Computed values

PdPtBi6 in R-3
functional: r2SCAN+rVV10
principal component of the electric field gradient at the platinum site: -0.54 ×10²¹ V/m²
Pt-site field-gradient asymmetry parameter: 0.00